First-principles data

SnSi5Ge6 [C2] by r²SCAN → orientationally averaged effective hole mass (harmonic average) 0.143 m_0, Hill-averaged shear modulus G$_H$ 57.92 GPa, VRH Young's modulus 139.4 GPa, ν (Hill average) 0.203, estimated Vickers hardness (empirical correlation) 8.746 GPa
ordered Mg$_{0.75}$Cd$_{0.25}$O [#221], with the lattice vectors of Mg$_3$NiO$_4$ by LAK (remark: doubtful) → orientationally averaged effective hole mass (harmonic average) 0.585 m_0
BiO$_6$Pb$_2$Ta [#25] by rev-vdW-DF2 → orientationally averaged effective hole mass (harmonic average) 1.406 m_0
AsFNNa [#160] by r²SCAN → orientationally averaged effective hole mass (harmonic average) 1.299 m_0
indium monoiodide, ultrathin sheet, +0.5% in-plane uniaxial strain perpendicular to the shortest lattice vector by DFT-LDA (remark: doubtful) → orientationally averaged effective hole mass (harmonic average) 0.225 m_0
HfO$_6$Sc$_2$Sn [#148], P = 3 GPa by r2SCAN+rVV10 → orientationally averaged effective hole mass (harmonic average) 1.477 m_0
Al$_2$As$_2$In$_3$P$_3$ [#8], -1.5% (001) biaxial strain by GGA-PBEsol → orientationally averaged effective hole mass (harmonic average) 0.344 m_0, energy relative to the unstrained structure 4.047 meV atom⁻¹, mean in-plane stress (negative in compression) -1.779 GPa
C$_2$HfSi [#156] by GGA-PBE (remark: doubtful) → orientationally averaged effective hole mass (harmonic average) 1.329 m_0
Sc2O3 [Pbcn] by GGA-PBE (remark: doubtful) → orientationally averaged effective hole mass (harmonic average) 1.385 m_0
sodium hexafluoroscandate [#225], with the lattice vectors of Na$_3$AlF$_6$ by GGA-PBEsol (remark: doubtful: a control may not isolate what it is meant to, or may not be quite as described) → orientationally averaged effective hole mass (harmonic average) 3.185 m_0
GeO$_8$Ti$_3$ [#47] by GGA-PBEsol → orientationally averaged effective hole mass (harmonic average) 2.011 m_0
B$_2$O$_5$Pb$_2$ [#2] by GGA-PBE (remark: doubtful) → orientationally averaged effective hole mass (harmonic average) 2.388 m_0
SrAl2ZrO6 [R32], at 8 GPa by GGA-PBE (remark: doubtful) → orientationally averaged effective hole mass (harmonic average) 1.931 m_0
calcite-type gallium orthoborate [#167], +3% (10-10) biaxial strain by r²SCAN (remark: doubtful) → orientationally averaged effective hole mass (harmonic average) 1.585 m_0
O$_{10}$Ta$_3$V [#6], P = 15 GPa by GLLB-SC → orientationally averaged effective hole mass (harmonic average) 2.651 m_0
AlN$_2$Y [#115] by r²SCAN → orientationally averaged effective hole mass (harmonic average) 1.156 m_0
GaAlAsSb [R3m] by GGA-PBE (remark: doubtful: the gap is so narrow that the bands may be inverted) → orientationally averaged effective hole mass (harmonic average) 0.079 m_0
BaO$_6$PbSn$_2$ [#123] by LDA+U (remark: doubtful) → orientationally averaged effective hole mass (harmonic average) 1.380 m_0
Y3Sc2InN6 [P3m1] by GGA-PBE → orientationally averaged effective hole mass (harmonic average) 0.429 m_0
AuScSe$_2$ [#156] by r²SCAN (remark: doubtful: the gap is so narrow that the bands may be inverted) → orientationally averaged effective hole mass (harmonic average) 0.090 m_0
ordered MoTe$_{0.75}$S$_{1.25}$ [#8], -1.5% (100) biaxial strain, out-of-plane dimension fixed by GLLB-SC → orientationally averaged effective hole mass (harmonic average) 3.330 m_0
ordered Ge$_{2.5}$Si$_{0.5}$N$_4$ [#166] by WC → orientationally averaged effective hole mass (harmonic average) 0.747 m_0
ordered W$_{0.25}$Mo$_{0.75}$S$_2$ [#44], +2.4% (010) biaxial strain, out-of-plane dimension fixed by DFT-LDA → orientationally averaged effective hole mass (harmonic average) 0.606 m_0
ordered Bi$_2$Te$_{1.5}$Se$_{1.5}$, ultrathin sheet, both in-plane lattice constants changed by +2.25% by WC → orientationally averaged effective hole mass (harmonic average) 2.325 m_0